| formula | method | remark | result | experiment |
|---|---|---|---|---|
| tetragonal MoSi₂ (001) deposited on zinc-blende AlSb (110) | r²SCAN+rVV10 | this method failed a lab check: work of separation | work of separation 1.37 J/m² | - |
| Al₀.₅₆₂₅Ga₀.₄₃₇₅As₀.₁₂₅P₀.₈₇₅/In₀.₀₆₂₅Ga₀.₉₃₇₅As₀.₃₁₂₅P₀.₆₈₇₅ heterojunction, pseudomorphic on Al₀.₆₈₇₅Ga₀.₃₁₂₅P(110) | HSE06 + spin-orbit coupling | - | electron barrier from the first layer into the second 0.240 eV; hole barrier from the first layer into the second -0.522 eV; theoretical first layer's gap 2.115 eV; theoretical second layer's gap 1.833 eV | - |
| AgMg (110) coating on ScN (001) (rock salt structure) | r²SCAN+rVV10 | this method failed its lab check | work of separation 1.02 J/m²; work of adhesion (at most twice the metal's surface energy) 1.02 J/m²; contact angle 94 degrees | - |
| GaN/AlN heterojunction, pseudomorphic on GaN(0001) | HSE06 + spin-orbit coupling | - | electron barrier from the first layer into the second 1.364 eV; theoretical first layer's gap 3.223 eV; theoretical second layer's gap 5.080 eV | the interface of AlN with GaN: conduction band offset 1.45 eV (in size, (0001) face, AlN on GaN(0001), photoemission) |
| tetragonal YSi₂ (001) deposited on tetragonal FeF₂ (001) | r²SCAN+rVV10 | this method failed a lab check: work of separation | work of separation 0.94 J/m² | - |
| a-Si₀.₇La₀.₃O₁.₈₅ gate dielectric on 4H-SiC | r²SCAN with hybrid band edges | a learned potential made the glass | hole barrier 2.492 eV | - |
| cubic YB₁₂ (110) deposited on cubic La₂Hf₂O₇ (110) | r²SCAN+rVV10 | this method failed a lab check: work of separation | work of separation 1.36 J/m² | - |
| SrZr0.25Sn0.75O3/La0.5Y0.5ScO3 on SrZr0.25Sn0.75O3(001) | a dielectric-dependent hybrid + spin-orbit coupling | - | hole barrier from the first layer into the second -0.634 eV; theoretical first layer's gap 5.327 eV; theoretical second layer's gap 6.161 eV | - |
| tetragonal CuGaTe₂ (110)/zinc-blende AlSb (110) interface | r²SCAN+rVV10 with HSE06 band edges | this method missed its lab check | conduction offset (film less substrate) -0.28 eV | - |
| I41/amd HfSiO4(101) on Fm-3m CoSi2(110) | r²SCAN+rVV10 | an idealized interface; this method failed its lab check | inverse interface capacitance with relaxed ions 1.3 m²/F; added equivalent oxide thickness with relaxed ions 0.5 Å | - |
| cubic C (110)/tetragonal LaCuOSe (101) interface | r²SCAN+rVV10 with HSE06 band edges | - | valence offset (film less substrate) -0.81 eV; conduction offset (film less substrate) 1.88 eV | - |
| a-Si₀.₇Ta₀.₃O₂.₁₅ gate dielectric on AlGaAs₂ | dielectric-dependent PBE0 | a learned potential made the glass; this method failed its lab check | theoretical insulator gap 8.035 eV | - |
| cubic VH₂ (111) deposited on tetragonal CdAs₂ (100) | r²SCAN+rVV10 | this method failed a lab check: work of separation | work of separation 1.04 J/m² | - |
| hcp Er (10-11) deposited on cubic CaO (100) | r²SCAN+rVV10 | - | shortest distance across 2.29 Å; interface dipole 3.00 eV | - |
| Bi(0001) on ZrO2(001) (baddeleyite structure) | r²SCAN+rVV10 with HSE06 band edges | - | electron barrier 1.67 eV | - |
| vertical PtSTe/SnS heterostructure of monolayers | HSE06 with r²SCAN's spin-orbit shift | - | theoretical lower sheet's gap 2.126 eV; theoretical upper sheet's gap 1.230 eV | - |
| tetragonal CuAl₂ (101) deposited on monoclinic HfO₂ (111) | r²SCAN+rVV10 | this method failed a lab check: work of separation | work of separation 1.33 J/m² | - |
| trigonal Ag₂F (01-11) deposited on cubic BP (110) | r²SCAN+rVV10 | this method failed a lab check: work of separation | work of separation 1.92 J/m² | - |
| P-31m SrSb2O6(10-11) on R-3m NaHoS2(0001) | r²SCAN+rVV10 with HSE06 band edges | 4f levels left out | valence offset (film less substrate) -2.87 eV; conduction offset (film less substrate) -1.12 eV | - |
| O-terminated diamond (001) with a NbSi₂ overlayer | r²SCAN with HSE06 band edges | this method failed its lab check | electron barrier 3.27 eV; hole barrier 2.02 eV | - |
| orthorhombic HfSi₂ (010) deposited on monoclinic Sc₂Si₂O₇ (110) | r²SCAN+rVV10 | this method failed a lab check: work of separation | work of separation 1.45 J/m² | - |
| Bi (0001) coating on BP (110) (zinc blende structure) | r²SCAN+rVV10 | - | spacing 1.83 Å | - |
| AlN (10-10) with a TiSi overlayer | r²SCAN | - | interface energy 1.96 J/m² | - |
| amorphous SiO2/largely crystalline HfO2 with an oxide layer of 50% Be and 50% Cs | r²SCAN with HSE06's opening | a learned potential made the glass | theoretical slab gap 4.540 eV | - |